Calculated properties

- aqueous cleavage of the Sn-O bond of Sn(OH)3-OGa(OH)2(H2O) (a cluster model of an oxide of In, Ga, Zn or Sn, such as IGZO or ITO) by H3PO4, 3 added explicit waters, c(etchant) = 1 mol/L, via initial addition of the new group to the metal: ωB97M-V/SMD//B3LYP-D4 (remark: this method missed its lab check; the change with temperature is unreliable; rough, as its top isn't a saddle; the metal has fewer neighbors than in many solids, so may react far more easily than its film; the metal may hold too few waters; ωB97M-V's barriers on metals are below measured ones; forms with a further bridge, which can be much lower, were left out) largest free energy barrier at 80 °C measured from the reactants or any preceding minimum 61.8 kJ mol⁻¹, log10(k_Eyring/s⁻¹) per bond at 80 °C with 1 mol/L etchant 3.7, largest free energy barrier at 160 °C measured from the reactants or any preceding minimum 63.7 kJ mol⁻¹, log10(k_Eyring/s⁻¹) per bond at 160 °C with 1 mol/L etchant 5.3
- a-SiO2 (4.1 OH/nm²), (ethylcyclopentadienyl)(pyrrolyl)ruthenium adsorbed, 1.45 nm² periodic slab, gas held at 10 Pa: transition-state theory on HSE06-D3(BJ)//r²SCAN+rVV10 (remark: not checked against measurements; one patch of a glass that a learned potential made; the slab has a lower form) base-10 logarithm of the equilibrium fractional coverage of the intact adsorbate at 250 °C, without reactions -0.2
- an adlayer of CH3C on Ir(111), 1.03 nm² cell: rev-vdW-DF2 work function at a coverage of 7.8 per nm² 3.57 eV, average net Bader charge on each adsorbate at 7.8 nm^-2 -0.27 e, work function at a coverage of 9.7 per nm² 3.25 eV, average net Bader charge on each adsorbate at 9.7 nm^-2 -0.28 e
- O vacancy at the 180° domain wall on (110) in polar orthorhombic (Pca2₁) Hf0.5Zr0.5O2, with the tetragonal pattern reversed and the polar layers in register, cations ordered in planes that alternate along c, charge +2, defect at (0.25, 0.75, 0.25) of the non-polar parent's cell, 3-fold O site, one defect per 74 Å² of wall: HSE06 on r²SCAN+rVV10 geometries (remark: not checked against measurements; uncorrected for its images' field, which can attract the wall) defect–domain-wall binding energy (positive = attractive) 0.926 eV, absolute difference in defect energy between the two domains 0.002 eV
- surface-bound NH on the Si-terminated (112) plane of tetragonal-phase MoSi2, slab cell with a surface area of 1.24 nm²: r²SCAN+rVV10//rev-vdW-DF2 (remark: not checked against measurements) E_f per adsorbate at 0.8 nm⁻² (average, referenced to NH3(g) and H2(g)) -0.60 eV, E_f per adsorbate at 2.4 nm⁻² (average, referenced to NH3(g) and H2(g)) -0.61 eV, E_f per adsorbate at 4.8 nm⁻² (average, referenced to NH3(g) and H2(g)) -0.56 eV
- 180° ferroelectric domain wall lying in the (11-20) plane of wurtzite BN, a-plane (armchair) inversion domain boundary, -2% basal-plane biaxial strain: LDA on r²SCAN+rVV10 geometries (remark: not checked against measurements) domain wall energy 1092.7 mJ/m², Peierls energy barrier for one-step translation of the whole domain wall 1044.4 mJ/m²
- Mo [Im-3m], free-standing 0.63 nm thick (100) film, 4 atomic layers, with 10.1 F atoms/nm² adsorbed in an ordered layer on the top face, 300 K, current along [001]: PBEsol on rescaled r²SCAN geometries (remark: not checked against measurements; for the clean film: functionals differ widely on its moments) ballistic conductance normalized to the clean-film value in the same crystallographic direction 0.642
- atomic F adsorbed on θ-TaN(0001), with a full layer of NH in the places of the next N, coverage 1.12 per nm², reacted: HF (with H from the surface, unbound): vdW-DF2 (remark: not checked against measurements; an idealized termination; other products may be lower) reactive adsorption energy E_ads vs. gas-phase adsorbate (more negative = stronger binding) -3.40 eV
- amorphous Si3N4 with 4.3 NH2 and 4.3 NH per nm², O atom (bonded to Ru; accepting 2 H bonds from N) of intact adsorbed RuO4, coverage 0.86 per nm²: r²SCAN on r²SCAN+rVV10 geometries (remark: one small patch, and a learned potential made the glass; the surface is metastable, as it has a lower form; a bond of the surface opens; less sure, as electrons probably drifted into a level that the hole pulls down) net Bader charge of the core-ionized oxygen atom, core-hole charge included -0.51 e, site-resolved O spin moment after core-hole creation 0.00 Bohr magnetons, screening electrons gained by the adsorbate with the core hole (Bader count, which overstates charge transfer) 0.51
- heavily doped SiGe (F-43m) with 1.56% substitution of Si by Sb ([Sb] = 3.7×10²⁰ cm⁻³), non-SOC calculation, ordered alloy host at its undoped r2SCAN lattice constants, periodic neutral impurity array: LAK on r²SCAN geometries (remark: the same calculation in HSE06 missed its lab check) computed ΔE_g on doping (host-like band edges) -0.013 eV
- an isolated pair of neutral Tc and Bi atoms, lowest electronic state found, spin-unrestricted: scalar-relativistic r²SCAN excess of α over β electrons at an interatomic distance of 0.4 Å 0.00, excess of α over β electrons at an interatomic distance of 0.45 Å 2, excess of α over β electrons at an interatomic distance of 0.6 Å 0.00, excess of α over β electrons at an interatomic distance of 0.7 Å 0.00, excess of α over β electrons at an interatomic distance of 0.8 Å 0.00, excess of α over β electrons at an interatomic distance of 0.9 Å 0.00
- the gas-phase dissociative electron attachment e⁻ + NbOBr3 → NbOBr2⁻ + Br: r²SCAN-D4//ωB97X-D3(BJ) (remark: not checked against measurements) 0 K thermochemical limit for the reaction 1.80 eV
- AlN, antisite Al on the N sublattice, charge -1, spin 1/2, about Cs symmetry, nucleus: Al with 3 N at 1.87 to 1.91 Å and 1 Al at 2.27 Å, 2.27 Å from the atom with the most spin, mean of 2 alike: PBEsol on HSE06 geometries ²⁷Al quadrupolar coupling constant 2.66 MHz, Voronoi atomic spin population ρ 0.144 electrons
- gas-phase reaction Hdmap → CH3N(CH2)CH3 + CH3CHOH, Hdmap: 1-dimethylamino-2-propanol: RPBE//PBE0-D3(BJ) (remark: not checked against measurements) ΔH_298K of reaction 261.3 kJ mol⁻¹
- bare 4H-SiC(11-20), etch step CH3F(g) → CH3 (on 1 Si) + F (on 1 Si) (CH3F breaking its C-F bond), 1.07 nm² slab cell: r²SCAN+rVV10 (remark: not checked against measurements) adsorption energy of the unreacted molecule (negative = exothermic) -0.81 eV
- gaseous VF⁻, quartet, anion of: vanadium monofluoride: ωB97X-D3(BJ) q_Hirshfeld(V) -0.62 e, q_Hirshfeld(F) -0.38 e, net Hirshfeld spin population at the V site 2.97, net Hirshfeld spin population at the F site 0.03
- dissociative electron ionisation of an isolated PN molecule into P⁺, neutral N and 2 outgoing electrons, parent molecule: phosphorus mononitride: B2GP-PLYP-D3(BJ)//ωB97X-D3(BJ) (remark: not checked against measurements) 0 K thermochemical limit for the reaction 16.48 eV
- PtSi [Pnma], Al replacing Pt: r²SCAN + defect scattering theory (remark: not checked against measurements; the crystal distorts easily, so it may depend on the cell) orientationally averaged specific residual resistivity (dilute limit) 34.6 μΩ cm per at.%
- gas-phase reaction GaMe2(StBu) → GaMe2 + StBu: a collision-limit estimate on PBE0-D3(BJ) (remark: not checked against measurements) upper bound on log10(k∞/s⁻¹) at 200 °C -18.8, upper bound on log10(k∞/s⁻¹) at 300 °C -12.1, upper bound on log10(k∞/s⁻¹) at 400 °C -7.5
- gas-phase dissociative electron attachment e⁻ + 4-NCC6H4NH2 → C7H4N (SMILES N#Cc1cc[c]cc1) + NH2⁻, parent molecule: 4-aminobenzonitrile: r²SCAN-D4//ωB97X-D3(BJ) (remark: not checked against measurements) 0 K thermochemical limit for the reaction 3.77 eV
- AlIr [Pm-3m], freestanding NW (wire axis ∥ [110], D = 0.8 nm), periodic Al8Ir8 cell of 16 atoms, current parallel to the wire at 300 K, weighted by atomic-sphere projections: DFT-r2SCAN fraction of the ballistic conductance carried by undercoordinated atoms 99.0 %
- oxidative addition Rh(acac)(g) + CH3OH(g) → RhH(CH3O)(acac)(g), acac: acetylacetonate: ωB97M-V//ωB97X-D3(BJ) (remark: this method missed its lab check on transition metals' reaction enthalpies; a ground state's spin is unsure) 298 K reaction enthalpy -89.6 kJ mol⁻¹, Gibbs free energy of reaction at 100 °C and 1 bar -18.5 kJ mol⁻¹, Gibbs free energy of reaction at 200 °C and 1 bar 0.6 kJ mol⁻¹, Gibbs free energy of reaction at 300 °C and 1 bar 19.4 kJ mol⁻¹, Gibbs free energy of reaction at 400 °C and 1 bar 38.1 kJ mol⁻¹
- H_i near the Al2O3/Al0.25Ga0.75N(0001) interface, in a-Al2O3, 1.2 Å from interface 1 with the Ga face (0001) of Al0.25Ga0.75N, relaxed with 1 O bond(s) at charge +1 and 1 Al bond(s) at charge -1: DFT-HSE06 (remark: one site in one model; the H stays a proton, with its electrons on the stack's own atoms; its depth differs with its charge; this method missed its lab check) effective correlation energy U_eff at charge state 0 -1.04 eV
- P21/c-Hf0.75Zr0.25O2, fully relaxed, single Hf24Zr8O64 SQS: r²SCAN+rVV10 effective coordination number of Hf 6.7, average bond length of Hf 2.127 Å, effective coordination number of Zr 6.7, average bond length of Zr 2.139 Å, effective coordination number of O 3.4, average bond length of O 2.131 Å